Computed values

| formula | space group | theory | result |
|---|---|---|---|
| monoclinic AlAg5 | Cm | r2SCAN | Ag 4d electron count per atom (filled states) 9.8; normalized first moment of the occupied Ag 4d projected density of states about E_F -5.03 eV; Al 3p electron count per atom (filled states) 2.6; normalized first moment of the occupied Al 3p projected density of states about E_F -3.61 eV |
| tetragonal Sn12YSr3 | P4/mmm | r2SCAN | Y 4d electron count per atom (filled states) 2.2; normalized first moment of the occupied Y 4d projected density of states about E_F -2.81 eV; Sn 5s electron count per atom (filled states) 1.6; normalized first moment of the occupied Sn 5s projected density of states about E_F -6.96 eV; Sn 5p electron count per atom (filled states) 2.6; normalized first moment of the occupied Sn 5p projected density of states about E_F -2.74 eV |
| trigonal TaHfInO6 | P-31c | r2SCAN | Ta 5d electron count per atom (filled states) 2.3; centre of gravity of the occupied Ta 5d states with respect to the top of the valence band -3.50 eV; O 2p electron count per atom (filled states) 4.9; centre of gravity of the occupied O 2p states with respect to the top of the valence band -2.14 eV |
| LaPdPtSb2 | P4/nmm | r2SCAN | Pt 5d electron count per atom (filled states) 9.0; normalized first moment of the occupied Pt 5d projected density of states about E_F -4.10 eV; Sb 5s electron count per atom (filled states) 1.6; normalized first moment of the occupied Sb 5s projected density of states about E_F -10.01 eV; Sb 5p electron count per atom (filled states) 3.4; normalized first moment of the occupied Sb 5p projected density of states about E_F -3.86 eV |
| orthorhombic Bi2In3Ag | Cmcm | r2SCAN+rVV10 | Ag 4d electron count per atom (filled states) 9.8; normalized first moment of the occupied Ag 4d projected density of states about E_F -5.07 eV; In 5s electron count per atom (filled states) 1.5; normalized first moment of the occupied In 5s projected density of states about E_F -4.68 eV; In 5p electron count per atom (filled states) 1.7; Bi 6s electron count per atom (filled states) 1.8 |
| orthorhombic Al2Ga4Sr | Immm | r2SCAN | Ga 4s electron count per atom (filled states) 1.1; normalized first moment of the occupied Ga 4s projected density of states about E_F -6.88 eV; Ga 4p electron count per atom (filled states) 2.4; normalized first moment of the occupied Ga 4p projected density of states about E_F -3.25 eV; Al 3p electron count per atom (filled states) 1.9; normalized first moment of the occupied Al 3p projected density of states about E_F -3.55 eV |
| cubic perovskite CdCsF3 | Pm-3m | r2SCAN | Cs 5p electron count per atom (filled states) 6.0; centre of gravity of the occupied Cs 5p states with respect to the top of the valence band -5.12 eV; Cd 4d electron count per atom (filled states) 9.9; centre of gravity of the occupied Cd 4d states with respect to the top of the valence band -5.23 eV; F 2p electron count per atom (filled states) 5.8; centre of gravity of the occupied F 2p states with respect to the top of the valence band -1.73 eV |
| orthorhombic UPaKO6 | Imma | r2SCAN | U 6d electron count per atom (filled states) 1.6; centre of gravity of the occupied U 6d states with respect to the top of the valence band -3.05 eV; U 5f electron count per atom (filled states) 2.4; centre of gravity of the occupied U 5f states with respect to the top of the valence band -1.80 eV; O 2p electron count per atom (filled states) 4.6; centre of gravity of the occupied O 2p states with respect to the top of the valence band -1.92 eV |
| PNH2F2 | P21/c | r2SCAN+rVV10 | P 3p electron count per atom (filled states) 1.8; centre of gravity of the occupied P 3p states with respect to the top of the valence band -3.80 eV; N 2p electron count per atom (filled states) 4.4; centre of gravity of the occupied N 2p states with respect to the top of the valence band -4.59 eV; H 1s electron count per atom (filled states) 0.5; centre of gravity of the occupied H 1s states with respect to the top of the valence band -6.82 eV |
| hexagonal Pt2IrMg3La3 | P-62m | r2SCAN | La 5d electron count per atom (filled states) 2.4; normalized first moment of the occupied La 5d projected density of states about E_F -2.47 eV; La 4f electron count per atom (filled states) 0.2; normalized first moment of the occupied La 4f projected density of states about E_F -2.17 eV; Ir 5d electron count per atom (filled states) 8.5; normalized first moment of the occupied Ir 5d projected density of states about E_F -2.33 eV |
| trigonal In3Ir2 | P-3m1 | r2SCAN | Ir 5d electron count per atom (filled states) 8.2; normalized first moment of the occupied Ir 5d projected density of states about E_F -2.38 eV; In 5s electron count per atom (filled states) 1.0; normalized first moment of the occupied In 5s projected density of states about E_F -6.36 eV; In 5p electron count per atom (filled states) 2.0; normalized first moment of the occupied In 5p projected density of states about E_F -3.79 eV |
| trigonal In2Pd2MgLi | P-3m1 | r2SCAN | Pd 4d electron count per atom (filled states) 9.5; normalized first moment of the occupied Pd 4d projected density of states about E_F -3.33 eV; In 5s electron count per atom (filled states) 1.2; normalized first moment of the occupied In 5s projected density of states about E_F -6.16 eV; In 5p electron count per atom (filled states) 2.5; normalized first moment of the occupied In 5p projected density of states about E_F -3.06 eV |
| CaWO4 | P21/c | r2SCAN | W 5d electron count per atom (filled states) 3.0; centre of gravity of the occupied W 5d states with respect to the top of the valence band -4.09 eV; O 2p electron count per atom (filled states) 5.0; centre of gravity of the occupied O 2p states with respect to the top of the valence band -2.17 eV |
| tetragonal ordered Ba0.75Sr0.25B6 | P4/mmm | r2SCAN | Ba 5p electron count per atom (filled states) 5.9; normalized first moment of the occupied Ba 5p projected density of states about E_F -12.32 eV; B 2p electron count per atom (filled states) 2.5; normalized first moment of the occupied B 2p projected density of states about E_F -4.11 eV |
| tetragonal RhRu3Hf4 | I4/mmm | r2SCAN | Hf 5d electron count per atom (filled states) 2.8; normalized first moment of the occupied Hf 5d projected density of states about E_F -3.34 eV; Ru 4d electron count per atom (filled states) 7.4; normalized first moment of the occupied Ru 4d projected density of states about E_F -3.08 eV; Rh 4d electron count per atom (filled states) 8.3; normalized first moment of the occupied Rh 4d projected density of states about E_F -3.64 eV |
| La2TeO6 | P321 | r2SCAN | Te 5p electron count per atom (filled states) 1.2; centre of gravity of the occupied Te 5p states with respect to the top of the valence band -4.79 eV; O 2p electron count per atom (filled states) 4.9; centre of gravity of the occupied O 2p states with respect to the top of the valence band -1.82 eV |
| monoclinic Sc3AsTe2 | C2/c | r2SCAN | Sc 3d electron count per atom (filled states) 1.9; normalized first moment of the occupied Sc 3d projected density of states about E_F -2.85 eV; As 4s electron count per atom (filled states) 1.6; normalized first moment of the occupied As 4s projected density of states about E_F -11.60 eV; As 4p electron count per atom (filled states) 4.1; normalized first moment of the occupied As 4p projected density of states about E_F -3.49 eV |
| tetragonal PuCs2Br2Cl4 | I4/mmm | r2SCAN+U | Cs 5p electron count per atom (filled states) 6.0; centre of gravity of the occupied Cs 5p states with respect to the top of the valence band -6.50 eV; Pu 6d electron count per atom (filled states) 2.3; Pu 5f electron count per atom (filled states) 4.9; centre of gravity of the occupied Pu 5f states with respect to the top of the valence band -1.61 eV; Br 4p electron count per atom (filled states) 5.4 |
| Fr2PtSb2 | Cmcm | r2SCAN+rVV10 | Pt 5d electron count per atom (filled states) 9.2; centre of gravity of the occupied Pt 5d states with respect to the top of the valence band -2.09 eV; Sb 5s electron count per atom (filled states) 1.7; centre of gravity of the occupied Sb 5s states with respect to the top of the valence band -8.65 eV; Sb 5p electron count per atom (filled states) 3.8; centre of gravity of the occupied Sb 5p states with respect to the top of the valence band -1.91 eV |
| monoclinic BaCm2F8 | C2/m | r2SCAN | Ba 5p electron count per atom (filled states) 5.9; centre of gravity of the occupied Ba 5p states with respect to the top of the valence band -10.65 eV; Cm 6d electron count per atom (filled states) 0.9; centre of the filled Cm 6d band with respect to the valence band maximum -4.24 eV; Cm 5f electron count per atom (filled states) 7.1; centre of the filled Cm 5f band with respect to the valence band maximum -0.35 eV |
| cubic SnAuPdCa | F-43m | r2SCAN | Sn 5p electron count per atom (filled states) 3.2; normalized first moment of the occupied Sn 5p projected density of states about E_F -3.07 eV |
| rhombohedral ZnSe | R3m | r2SCAN | Zn 3d electron count per atom (filled states) 10; centre of gravity of the occupied Zn 3d states with respect to the top of the valence band -6.41 eV; Se 4p electron count per atom (filled states) 5.2; centre of gravity of the occupied Se 4p states with respect to the top of the valence band -2.49 eV |
| monoclinic NiNbTaP | P21/m | r2SCAN | Ta 5d electron count per atom (filled states) 4.1; normalized first moment of the occupied Ta 5d projected density of states about E_F -2.94 eV; Nb 4d electron count per atom (filled states) 4.4; normalized first moment of the occupied Nb 4d projected density of states about E_F -2.57 eV; Ni 3d electron count per atom (filled states) 8.7; normalized first moment of the occupied Ni 3d projected density of states about E_F -2.69 eV |
| tetragonal AlInYLa | P4mm | r2SCAN | In 5s electron count per atom (filled states) 1.2; normalized first moment of the occupied In 5s projected density of states about E_F -5.66 eV; In 5p electron count per atom (filled states) 2.1; normalized first moment of the occupied In 5p projected density of states about E_F -1.91 eV; Al 3p electron count per atom (filled states) 2.0; normalized first moment of the occupied Al 3p projected density of states about E_F -1.85 eV |
| orthorhombic Bi4Ti | Ibam | r2SCAN+rVV10 | Ti 3d electron count per atom (filled states) 3.0; normalized first moment of the occupied Ti 3d projected density of states about E_F -1.32 eV; Bi 6s electron count per atom (filled states) 1.9; normalized first moment of the occupied Bi 6s projected density of states about E_F -10.89 eV; Bi 6p electron count per atom (filled states) 3.1; normalized first moment of the occupied Bi 6p projected density of states about E_F -2.72 eV |
| tetragonal Rh4HfCa2As3 | P-4m2 | r2SCAN | As 4p electron count per atom (filled states) 3.8; normalized first moment of the occupied As 4p projected density of states about E_F -4.37 eV |
| orthorhombic Al3Zn2Zr3 | Cmcm | r2SCAN | Zr 4d electron count per atom (filled states) 3.2; normalized first moment of the occupied Zr 4d projected density of states about E_F -1.50 eV; Zn 3d electron count per atom (filled states) 9.9; normalized first moment of the occupied Zn 3d projected density of states about E_F -7.48 eV; Al 3p electron count per atom (filled states) 2.7; normalized first moment of the occupied Al 3p projected density of states about E_F -2.52 eV |
| monoclinic In2Bi5O12 | C2/m | r2SCAN | Bi 6s electron count per atom (filled states) 1.6; normalized first moment of the occupied Bi 6s projected density of states about E_F -8.68 eV; Bi 6p electron count per atom (filled states) 1.3; normalized first moment of the occupied Bi 6p projected density of states about E_F -3.95 eV; In 5s electron count per atom (filled states) 0.5; normalized first moment of the occupied In 5s projected density of states about E_F -5.27 eV |
| orthorhombic Ni4La3Si4 | Immm | r2SCAN | La 5d electron count per atom (filled states) 2.2; normalized first moment of the occupied La 5d projected density of states about E_F -2.54 eV; La 4f electron count per atom (filled states) 0.2; normalized first moment of the occupied La 4f projected density of states about E_F -1.70 eV; Ni 3d electron count per atom (filled states) 8.9; normalized first moment of the occupied Ni 3d projected density of states about E_F -1.95 eV |
| Ti3IrSe8 | R-3m | r2SCAN+rVV10 | Ti 3d electron count per atom (filled states) 2.7; normalized first moment of the occupied Ti 3d projected density of states about E_F -2.80 eV; Ir 5d electron count per atom (filled states) 7.6; normalized first moment of the occupied Ir 5d projected density of states about E_F -3.04 eV; Se 4p electron count per atom (filled states) 4.4; normalized first moment of the occupied Se 4p projected density of states about E_F -3.00 eV |
| Zr2Pt2GaSb | I-42d | r2SCAN | Zr 4d electron count per atom (filled states) 3.0; centre of gravity of the occupied Zr 4d states with respect to the top of the valence band -2.27 eV; Pt 5d electron count per atom (filled states) 8.8; centre of gravity of the occupied Pt 5d states with respect to the top of the valence band -3.88 eV; Ga 4s electron count per atom (filled states) 1.2; centre of gravity of the occupied Ga 4s states with respect to the top of the valence band -6.20 eV |
| tetragonal Ta4BaO6 | P4/mmm | r2SCAN | Ba 5p electron count per atom (filled states) 5.9; normalized first moment of the occupied Ba 5p projected density of states about E_F -13.92 eV; Ta 5d electron count per atom (filled states) 3.3; normalized first moment of the occupied Ta 5d projected density of states about E_F -3.98 eV; O 2p electron count per atom (filled states) 4.9; normalized first moment of the occupied O 2p projected density of states about E_F -6.40 eV |